| compound | space group | system | theory | remark | result |
|---|---|---|---|---|---|
| Sc(N(CH3)2)3 adsorbed on Al/Sc-terminated Al3Sc(111) precovered with 3.4 CH3CH(CH2)CH3 per nm² | - | 2.03 nm² cell | RPBE//rev-vdW-DF2 | the same calculation in rev-vdW-DF2 missed its lab check on clean surfaces; it binds differently on the clean surface | ΔE_ads relative to the clean surface (positive = weaker adsorption) 1.05 eV |
| a 6-layer stack of BN in Ab Bc Ab Bc Ca Ab stacking | - | sites lettered from the bottom, anions in capitals | HSE06 on r²SCAN+rVV10 geometries | not checked against measurements | fraction of the CBM state localized on layer 5 from the bottom 39 %; fraction of the CBM state localized on layer 6 from the bottom 29 % |
| freestanding ZrO₂ membrane with (101) faces and 6 cation layers, derived from the tetragonal P42/nmc polymorph | - | indexed on a 3.6 × 3.6 × 5.2 Å cell, bare, doped with 1 Ta for Zr and 1 N for O per 45 Å² cell, dopants in the middle layers | PBEsol on r²SCAN+rVV10 geometries | not checked against measurements | incorporation energy of Ta from monoclinic TaON, with monoclinic ZrO₂ as by-product 0.676 eV per Ta; magnitude of the dopant-induced change in the vacuum potential step across the slab 0.09 eV |
| a Si vacancy with added 3 H near the interface of HfSiO4 on Si(001) | - | 3.1 Å into the Si from interface 1, the upper (001) face of Si against HfSiO4 | DFT (r2SCAN) | one site in one model; the same calculation in HSE06 missed its lab check | thermodynamic transition level ε(+1/0) relative to the Si valence band maximum 0.07 eV; thermodynamic transition level ε(0/-1) relative to the Si valence band maximum 0.73 eV |
| free-standing (100) slab of polar orthorhombic (Pca21) ZrO₂ with 6 cation layers | - | polar axis c, 1×2 cell, bare, 2 Nd for Zr and 1 O vacancy per 51 Å² cell, dopants in the middle layers | one-shot HSE06 on r²SCAN+rVV10 orbitals and geometries | not checked against measurements; the doped film is only metastable | ΔE_sol for host + hexagonal Nd₂O₃ → Nd-doped host + monoclinic ZrO₂ 0.647 eV per Nd |
| fluorinated α-Al2O3(0001), with 15.3 bridging F per nm², then modified (O replaced by 2 F: 4.4 per nm²) | - | recoil ejection of AlF from the surface, kick along the outward normal to the group AlF as a whole with ligands that it shared with its neighbours, which has 5 Al-F and 1 F-Al bonds to the surface and whose Al lies 1.17 Å below the highest atom, 1.37 nm² cell at 0 K, one trajectory after a recoil of 10.09 eV | r²SCAN molecular dynamics | - | rise in potential energy 8.42 fs into the simulation 1.90 eV; rise in potential energy 18.11 fs into the simulation 3.15 eV; rise in potential energy 28.96 fs into the simulation 3.91 eV; rise in potential energy 44.21 fs into the simulation 3.79 eV; rise in potential energy 62.19 fs into the simulation 4.72 eV; rise in potential energy 80.76 fs into the simulation 5.51 eV |
| SiMe3Cl adsorbed on amorphous Si3N4 with 4.3 F and 4.3 NH per nm² | - | coverage 0.86 per nm², intact | ωB97M-V//r²SCAN+rVV10 | not checked against measurements; one small patch, and a learned potential made the glass; the surface is metastable, as it has a lower form | adsorption energy (negative if bound) -0.71 eV |
| clean (2×2)-reconstructed InAs(111)B surface | - | reaction AsH2C(CH3)3(g) → AsHC(CH3)3* + H* (dissociative adsorption) at two atoms of one trimer (bare As and bare As), 1.92 nm² supercell | rev-vdW-DF2//r²SCAN+rVV10 | r2SCAN+rVV10 missed its lab check on barriers | E_a from the adsorbed state 1.71 eV; TS energy vs. separated reactants 1.28 eV; activation energy of the reverse reaction 1.56 eV; max(E_j − E_i) over all states i and later states j of the reaction path 1.71 eV |
| low quartz (SiO₂) | - | Zr–S complex (ZrSi–SO), charge +1, spin 1/2, about C1 symmetry, nucleus: Zr with 5 O at 1.90 to 2.57 Å and 1 S at 2.75 Å, part of the defect, 2.75 Å from the atom with the most spin | hybrid DFT (HSE06) | - | ⁹¹Zr quadrupole coupling constant C_Q -80.2 MHz; η_Q 0.50; N↑ − N↓ in the atom's Voronoi cell -0.011 electrons; net s-electron spin within the atom's projector augmented-wave sphere -0.002 electrons; d-orbital spin population in the atom's PAW sphere -0.006 electrons |
| gas-phase formation of ReClF₅ and SiCl₃F from ReF₆ and SiCl₄ via ligand exchange | - | - | ωB97X-D3(BJ) | - | molar activation entropy from infinitely separated reactants along the doublet reaction path at 1 bar and 298 K -173.1 J/(mol K); zero-point energy of the doublet transition state relative to the separated reactants 7.2 kJ mol⁻¹ |
| zincblende AlAs | - | Te–C complex (TeAs–CAs), charge 0, atom: Al with 1 C at 1.99 Å, 2 As at 2.50 Å and 1 Te at 2.77 Å, 2.0 Å from the defect | DFT (r2SCAN) | - | Al Bader charge q (ground state) 2.04 e; defect-induced change in the Bader charge on aluminum 0.05 e |
| amorphous Ga-Zn-O with Ga:Zn = 1:1 | - | Ga atom (neighbours O at 1.82, 1.83 and 1.88 Å; H at 1.63 Å; nearest metal Ga at 3.03 Å; 1.63 Å from the defect) at an O vacancy holding one H (charge -1; as H on metal; the missing O was bonded to 1 Ga and 2 Zn; nearest metals Ga at 1.7 Å, Zn at 2.0 Å, Zn at 2.3 Å, Zn at 2.8 Å and Ga at 3.6 Å) | HSE06 ΔSCF on r²SCAN geometries | not checked against measurements; a learned potential made the glass; it may ionize in a larger cell; metals trap two of the electrons; without the cell's charged background, about 0.2 eV higher per unit of positive charge | Ga 2p XPS binding energy shift vs. the mean over Ga atoms in the defect-free film 0.25 eV |
| amorphous InGaZnO4 (cooled at 3 K/ps) | - | O atom (neighbours Zn at 1.89 Å (which has 5 O), Zn at 1.94 Å (4 O), Zn at 1.99 Å (5 O), Zn at 2.10 Å (5 O)), defect-free, quenched sample 5, 1 eV broadening, energy scale calibrated to ZnO's measured peak | r²SCAN with half a core hole | not checked against measurements; a learned potential made the glass | X-ray absorption cross-section σ at O K-edge peak 1 of 2 1.41 Mb; X-ray absorption cross-section σ at the 2nd of 2 O K-edge peaks 0.81 Mb |
| amorphous Ga-Zn oxide (Ga:Zn = 5:1) | - | Ga atom (bonded to 5 O; 2.08 Å from the defect) at an O vacancy with one H 3.9 Å away (charge -1; as H on metal; the missing O was bonded to 2 Ga and 2 Zn; the metals nearest to the vacant site are Ga at 1.4 Å, Ga at 1.7 Å, Ga at 2.1 Å, Ga at 3.0 Å and Ga at 3.6 Å) | DFT (r2SCAN) | such values missed their lab check; a learned potential made the glass; metals trap two of the electrons | ⁷¹Ga quadrupolar coupling constant C_Q -19.1 MHz; asymmetry parameter η of the electric field gradient tensor 0.62 |
| rupture of the Si-N bond of Si(NH₂)₂(OH)-N(SiH₃)₂ (cluster model of silicon nitride) in aqueous solution by the anion HO₂⁻ with its O-O bond kept | - | explicit solvation by 3 further H2O, 1 mol dm⁻³ etchant, by an associative mechanism | r²SCAN-D4/SMD//B3LYP-D4 | this method missed its lab check | G_rel of the reactant complex (RC) at 25 °C, with the infinitely separated reactants set to zero -11.1 kJ mol⁻¹; G_rel of the 1st TS (forming Si–O bond, 25 °C, zero at separated reactants) 41.0 kJ mol⁻¹; Gibbs free energy at 25 °C of adduct intermediate Int1 referenced to the infinitely separated reactants -2.9 kJ mol⁻¹; Gibbs energy ΔG of the 2nd intermediate (addition complex) relative to the infinitely separated reactants at 25 °C 42.1 kJ mol⁻¹; Gibbs free energy change from the isolated reactants to transition state 3 (silicon–nitrogen bond scission) at 25 °C 45.3 kJ mol⁻¹; relative free energy of the product complex (PC) at 25 °C, with the sum of the isolated reactants set to zero -37.9 kJ mol⁻¹ |
| AlI₃ adsorbed on Al/Ni-terminated NiAl(110) precovered with 2.4 dmap per nm² | - | 1.64 nm² cell, dmap: 1-dimethylamino-2-propoxide | rev-vdW-DF2 | it may split as it lands; the layer has a lower arrangement that the search missed | net Bader charge of the adsorbate -0.13 e; Δφ on adsorption 0.97 eV; maximum harmonic vibrational wavenumber of the adsorbate 320 cm^-1 |
| vitreous ZnSnO₃ | - | reaction Sn-O + H2O → Sn-OH + H-O of one molecule with one Sn-O bond, 2.29 Å bond (low-product choice), Sn attacked with 6 O neighbours, leaving O with 2 Zn and 2 Sn neighbours at 97°, 102° and 133° to the bond | r²SCAN+rVV10 | this method missed its lab check on reaction energies; a learned potential made the glass; other bonds change too; the search is unsure in glasses with a metal; the attacked bond doesn't fully break | overall reaction energy from the free gas molecule and guest-free glass to the product (negative if downhill) -0.42 eV |
| O diffusion toward the bulk at the Ir(111) surface | - | adsorbed oxygen at 15.5 atoms per nm² (9 per cell), only the most loosely bound atom below the surface, moving from its most favorable site at most 2.15 Å deep to the most favorable one between 2.15 and 4.3 Å deep | BEEF-vdW on rescaled rev-vdW-DF2 geometries | not checked against measurements; metastable, as a structure with a displaced host atom lies lower; a lower route may have been missed; the saddle leads to a state with a displaced host atom; not the effective barrier, as the route passes a lower minimum that would trap the atom | saddle-point energy relative to the initial site, ZPE not included 2.95 eV |
| gas-phase ligand exchange Ti(N(CH3)2)2Cl2 + Si2H6 → TiH(N(CH3)2)Cl2 + CH3N(CH3)SiH2SiH3 | - | - | ωB97X-D3(BJ) | - | S(products) − S(reactants) at 298 K and 1 bar 31.3 J/(mol K); ΔZPVE from reactants to products -0.5 kJ mol⁻¹ |
| baddeleyite-type HfO₂ | - | N–Sn complex (Nᵢ–Sn_Hf), charge +2, spin 1/2, about C1 symmetry, nucleus: N with 2 O at 1.34 to 1.37 Å and 4 Hf at 2.38 to 2.94 Å, part of the defect and with the most spin | hybrid DFT (HSE06) | - | p contribution to the site's PAW-sphere spin magnetisation 0.497 electrons |
| O₂ on CO-precovered Ru(0001) (5.9 CO/nm²) | - | supercell area of 1.02 nm² | rev-vdW-DF2 | an adsorbed state may be short-lived | minimum adsorbate–surface O–Ru distance 1.96 Å; O–O bond length in the adsorbate 1.47 Å |
| Al₀.₂₅Ga₀.₇₅N with Si₃N₄ films on its polar faces | - | N atom (bonded to 2 Al at 1.90 to 1.96 Å and 2 Ga at 1.92 to 1.95 Å; 2.3 Å from the defect's centre; 5.9 Å into the Al0.25Ga0.75N from the interface at the N face (000-1) of Al0.25Ga0.75N) at interstitial H (charge -1; 4.6 Å into the Al0.25Ga0.75N from the interface at the N face (000-1) of Al0.25Ga0.75N) in a stack | PBEsol ΔSCF on HSE06 geometries | atoms' shifts narrowly missed their lab check; one small model of the interface | defect-induced shift in the N 1s binding energy of the same atom -0.51 eV; initial-state N 1s binding energy shift relative to the same atom in the defect-free structure -0.49 eV; final-state (screening) contribution to the N 1s binding energy shift relative to the same atom in the defect-free structure -0.02 eV |
| MoH2Cp2 adsorbed on Si-terminated tetragonal MoSi2(112) precovered with 4.8 I per nm² | - | supercell area of 1.65 nm² | rev-vdW-DF2 | this method missed its lab check on clean surfaces; the surface itself rearranges; the layer rearranges into a higher form than its reference, and a lower one may exist | adsorption energy E_ads (negative = bound) -0.85 eV |
| Sn at the Σ7 (321)[-111] symmetric tilt grain boundary in bcc Mo | - | substituting for Mo, 1.08 solute atoms per nm² | PBEsol + Landauer transport | the same calculation in r2SCAN missed its lab check on pure metals' clean boundaries; may not be converged | additional specific resistance due to the solute 0.055 fΩ m²; Sharvin-corrected specific resistance 0.793 fΩ m²; R̄ 49.4 %; Landauer conductance divided by cross-sectional area 0.6233 ×10¹⁵ S/m² |
| hexagonal La₂O₃(0001) with no adsorbed species | - | reaction La* + Htfac(g) → La(tfac)* + H* (on O) (tfac = trifluoroacetylacetonate) at a top La atom (originally bonded to 6 O), 1.20 nm² supercell | HSE06-D3(BJ)//r²SCAN+rVV10 | not checked against measurements | ΔE of ligand uptake -2.20 eV |
| amorphous In-Zn oxide (In:Zn = 5:1) | - | O atom (bonded to 4 In at 2.08 to 2.24 Å), defect-free, quenched sample 3 | HSE06 on r²SCAN geometries | such values missed their lab check; a learned potential made the glass | ¹⁷O quadrupolar coupling constant C_Q 1.14 MHz |
| amorphous Si₂N₂O surface with 1.7 NH₂/nm², 3.4 OH/nm² and 3.4 NH/nm² | - | etch step (*NH)(*O)Si(OH)2 + H2O(g) + H2O(g) → (*O)Si(OH)3 + *NH2 + H2O(g) (H2O breaking the Si-N back bond, with a second H2O as the proton's relay; once the site has reacted with 1 H2O), surface Si with pre-reaction bonds to O of 1.62, 1.63 and 1.66 Å and to N of 1.71 Å, of which the 1.71 Å one breaks, lateral cell area 1.18 nm² | transition-state theory on RPBE//r²SCAN+rVV10 | r2SCAN+rVV10 missed its lab check on barriers; a higher saddle may lie on the way; its edge-sharing tetrahedra may be unusually reactive; one patch of a glass that a learned potential made; one site of one small amorphous model; the surface is metastable, as it has a lower form | log10 of the rate constant in s⁻¹ for passage from the adsorbed state through the TS at 25 °C -23.5; log10 of the rate constant in s⁻¹ for passage from the adsorbed state through the TS at 250 °C -8.3; log10 of the rate constant in s⁻¹ for passage from the adsorbed state through the TS at 600 °C -0.3 |
| C | Fd3̄m, No. 227 | Mg–Ge complex (MgC–GeC), charge +1, spin 1/2, about Cs symmetry, nucleus: C with 4 C at 1.52 to 1.55 Å, 2.31 Å from the atom with the most spin, mean of 2 alike | hybrid DFT (HSE06) | - | ¹³C hyperfine tensor eigenvalue with the smallest absolute value 12.9 MHz; principal ¹³C hyperfine coupling constant of intermediate magnitude 13.1 MHz; A(¹³C) principal value (largest in magnitude) 28.7 MHz; core polarisation term of the ¹³C isotropic HFCC -5.23 MHz |
| Ni₂Al₃ | P3̄m1, No. 164 | random substitution of nickel by nitrogen, 15% of Ni sites, equivalent to 6.0 per 100 total lattice sites | r²SCAN on PBEsol geometries | many defects may have changed form on relaxing | N(E_F) 0.25 states/(eV atom) |
| single Sc atom on free-standing monolayer 1H-MoTe₂ with one Te of the top layer substituted by O | - | - | HSE06+rVV10 on r²SCAN+rVV10 geometries | the same calculation in r2SCAN+rVV10 missed its lab check; the highest hop lies on one face, not in the crossing | energy at the penetration transition state, referenced to the free atom -1.36 eV; energy of the penetration transition state referenced to the adatom on the pristine sheet 0.22 eV |
| hexagonal GaN | - | H–Sn complex (Hᵢ–Sn_Ga), most stable geometry for each charge state | hybrid DFT (HSE06) | the pair may not be bound; not checked against measurements | charge-state +2 relaxation volume, Fermi level pinned to the valence band edge 11.3 Å3; relaxation volume in charge state +2 with the Fermi level at the conduction band minimum 23.5 Å3; change in formation energy per unit tensile biaxial strain in the (001) plane for charge state +2 with the Fermi level at the valence band maximum -252 meV/%; strain sensitivity of the defect formation energy under [100] uniaxial tensile stress, signed minimum over orientations (q = +2, Fermi level at VBM) -116 meV/%; maximum strain derivative of the defect formation energy over orientations, uniaxial tension along [100], charge state +2, Fermi level at the VBM -66 meV/% |
| clean W(110) surface | - | band of the C-C stretch of CH2 bonded to C and Ru (mixed with the C-C stretch of CH3 bonded to C; one mode per cell) at the reacting site after the step Ru(dmbd)(CO)3 → Ru(dmbd)(CO)2* + CO* (dmbd = 2,3-dimethylbutadiene), 1.1 nm² surface cell | DFT (PBEsol) | such values missed their lab check in r2SCAN+rVV10; the product may have lower forms | ν̃_harm 1280 cm^-1 |